Simulation summary

tellurium-doped R3m InGaZnO4 with a dopant concentration of 1.4×10²¹ cm⁻³ (11.1% of the gallium sites), crystal with Ga and Zn in separate layers, periodic array of neutral dopants, at the undoped r2SCAN lattice, site symmetry m, no spin-orbit coupling | r²SCAN (remark: not checked against measurements; another form is close in energy, and other methods may prefer it) | mean energy of the majority-spin Te p level in the conduction band (above the valence band edge): 4.49 eV | bottom of the majority-spin Te p level in the conduction band (above the valence band edge): 4.36 eV | top of the majority-spin Te p level in the conduction band (above the valence band edge): 4.72 eV | filling of the majority-spin Te p level in the conduction band: 0.0 % | share on Te of the majority-spin Te p level in the conduction band: 36 %